DFT results

amorphous TiO<sub>2</sub> with 4.1×10¹⁴ OH/cm², bis(ethylcyclopentadienyl)ruthenium adsorbed on a full inhibitor layer of aniline (bound by aniline + OH* → C6H6N* + H2O; 2.7 per nm²), less one molecule per cell,, cell footprint 1.46 nm², gas pressure set to 10 Pa
functional: transition-state theory on optB88-vdW//r2SCAN+rVV10
remark: not checked against measurements; one patch of a glass that a learned potential made; with estimated vibrations
log10 of the equilibrium fractional coverage by the intact molecule, ignoring reactions (250 °C): -1.7

CH3-terminated a-SiO<sub>2</sub> (a proxy for SiOCH, with Si-CH<sub>3</sub> and OH coverages of 2.8 and 1.4 nm⁻², respectively) holding the species formed in O-H* + MoF<sub>6</sub> → O-MoF<sub>5</sub>* + HF, H2 adsorbed, cell footprint 1.45 nm², gas pressure set to 10 Pa
functional: transition-state theory on rev-vdW-DF2//r2SCAN+rVV10
remark: not checked against measurements; one patch of a glass that a learned potential made; the slab may have a lower form
log10 of the equilibrium fractional coverage by the intact molecule, ignoring reactions (250 °C): -7.0